Crystal, Space group, System, Theory, Remark, Result
"bare Si(100), with buckled dimers (p(2×2))", -, "C atom (bonded to N and 2 C; one of 2 alike) of intact adsorbed benzotriazole, coverage 0.85 per nm²", r2SCAN on r2SCAN+rVV10 geometries, -, Bader charge of C (ground state) 0.46 e; range of the initial-state C 1s shifts over the like atoms (highest less lowest) 0.28 eV
organosilicate glass (SiCOH) with one methyl group to each Si (modelled as Si22C22O33H66), -, "one NH3 molecule, at one cell's lowest site, centred 2.51 Å from the nearest atom of the undisturbed glass, closest contact H to O 2.35 Å", r2SCAN on r2SCAN+rVV10 geometries, not checked against measurements; the glass is a bond-switching model, "solution energy (from the free gas, negative if bound) -0.27 eV"
hydroxylated monoclinic ZrO2 (-111) surface with a bridging OH density of 4.5 nm⁻², -, "reaction O-H* + RuCpEt(CO)2 → O-RuEt(CO)2* + CpH (RuCpEt(CO)2 = dicarbonyl(cyclopentadienyl)(ethyl)ruthenium), in-plane cell area 1.33 nm²", rev-vdW-DF2//r2SCAN+rVV10, r2SCAN+rVV10 missed its lab check on barriers, activation barrier (from the adsorbed state) 1.24 eV; transition-state energy (relative to the separated reactants) 0.52 eV
IGZO (InGaZnO4), P2/m, "Ga-site Os, Ga and Zn ordered in rows, charge +2, spin 1/2, about Cs symmetry, nucleus: Ga with 4 O at 1.87 to 1.93 Å, 3.19 Å from the atom with the most spin", r2SCAN on HSE06 geometries, the isotropic part lacks core polarization; in a test radical the isotropic part was over 25% off the all-electron value, isotropic ⁶⁹Ga hyperfine coupling a -19.9 MHz; axial ⁶⁹Ga hyperfine coupling b (A∥ = a + 2b) 0.30 MHz
Hf-site Cr in free-standing 1T-HfSe2 single layer, -, -, DFT-HSE06, "a carrier spreads over the cell; such sites, shapes and spins missed their lab check", "distance from the Cr atom to its nearest neighbour, Se (charge 0) 2.60 Å; Bader charge of the Cr atom (charge 0) 1.27 e"
HCl adsorbed on bare GaSb(110), -, "coverage 0.63 per nm², intact", r2SCAN+rVV10, -, shortest bond from adsorbate Cl to surface Ga 2.75 Å; largest change in Cl-H bond length on adsorption 0.065 Å
interstitial O atom at the Σ5 (210)[001] symmetric tilt boundary of fluorite-structured NiSi2, -, solute coverage of one atom per 1.30 nm², DFT-PBEsol, not checked against measurements; the cut leaves faces that lie above the crystal's plain ones, Rice-Wang change in the work of separation per solute atom (negative if embrittling) (solute left where the cleavage finds it) -0.54 eV
"F_i defect in amorphous In-Zn oxide, cation ratio In:Zn = 1:2", -, "site of a threefold-coordinated fluoride anion at charge -1, F bound to Zn at 2.03 Å and In at 2.33 and 2.36 Å, E_F at the bottom of the conduction band, with respect to ½F2", DD-PBE0, a learned potential made the glass; not checked against measurements; one site in one model, formation energy (charge -1) -3.12 eV
aqueous cleavage of the B-O bond of [B(OH)F2-OSiH3]⁻ (a cluster model of borosilicate glass) by HF with H3O⁺, -, "3 further explicit waters, etchant at 1 mol/L, its parts already together, dissociative path", ωB97M-V/SMD//B3LYP-D4, this method missed its lab check, electronic energy of the reactant complex relative to the separated reactants -72.3 kJ/mol; electronic energy of the first transition state relative to the separated reactants (B-O breaks and 2 H transfers) -22.5 kJ/mol; electronic energy of the intermediate relative to the separated reactants (with the bond broken and nothing in its place) -21.1 kJ/mol; electronic energy of the product complex relative to the separated reactants -86.4 kJ/mol
LaLuO3 ilmenite, -, no external stress, r2SCAN+rVV10, not checked against measurements; the ilmenite-type cell's phonons weren't tested, energy relative to the perovskite phase 466.1 meV per formula unit
non-crystalline In–Ga–Zn oxide with [In]:[Ga]:[Zn] = 3:1:1, -, "O atom (neighbours Ga at 1.85 Å (which has 4 O), In at 2.15 Å (6 O), In at 2.18 Å (6 O); 3.21 Å from the defect) at an O vacancy (charge 0; the missing O was bonded to 2 In and 1 Ga; nearest metals Ga at 1.6 Å, In at 1.9 Å, In at 2.6 Å, In at 3.5 Å and In at 3.7 Å), broadening of 1 eV, energy axis shifted so the ZnO peak matches experiment", r2SCAN with a full core hole, not checked against measurements; a learned potential made the glass; it may ionize in a larger cell, peak cross-section of the O K-edge absorption (1st of 3 peaks) 1.31 Mb; peak cross-section of the O K-edge absorption (2nd of 3 peaks) 0.68 Mb; peak cross-section of the O K-edge absorption (3rd of 3 peaks) 0.64 Mb
tetragonal (P42/nmc) ZrO2 with Ca on 3.12% of the cation sites and compensating vacancies on 1.56% of the O sites, -, "clamped to the polar phase's (111) plane at +1% biaxial strain, in its own lowest orientation, one quasi-random Zr31CaO63 cell", DFT-r2SCAN, not checked against measurements, mean optical permittivity 4.99
Rh on free-standing divacancy graphene, -, at the energy maximum along the penetration reaction coordinate, r2SCAN+rVV10, the spin state depends on the k-mesh, Hirshfeld moment of Rh 0.30 μB; net spin moment 0.99 μB
"amorphous Si2N2O surface bearing 1.7 NH2 groups, 3.4 OH groups and 3.4 NH groups per square nanometer", -, "etch step (*N)(*O)2SiF + HF(g) → (*O)2SiF2 + *NH (HF breaking the Si-N back bond, with a neighbouring group of the surface as the proton's relay), at the Si that starts bonded to F at 1.59, O at 1.62, O at 1.62 and N at 1.70 Å, whose 1.70 Å bond breaks, 1.18 nm² cell", rev-vdW-DF2//r2SCAN+rVV10, "not checked against measurements; one patch of a glass that a learned potential made; one site of one small amorphous model; the surface is metastable, as it has a lower form", adsorption energy before reaction (negative if bound) -0.54 eV
gas-phase reaction [La(NEt2)3]2 → 2 La(NEt2)3, -, -, ωB97M(2)//PBE0-D3(BJ), not checked against measurements, dissociation enthalpy at 298 K 213.3 kJ/mol
"Si0.5Ge0.5(100)-(2×1), with one H on each dimer atom", -, "C atom (in C4H12HfO4; bonded to 3 H and O; C-O 1.40 Å; one of 3 alike) of reacted Hf(OMe)4 (inserted into a surface Ge-Si bond), coverage 0.82 per nm²", HSE06 ΔSCF on r2SCAN+rVV10 geometries, "its lab check passed, but had no case like this; one random arrangement of the alloy; other products may be lower", "core-level C 1s binding energy (from the vacuum level of the adsorbate-free surface, calibrated to one measured line) 291.19 eV"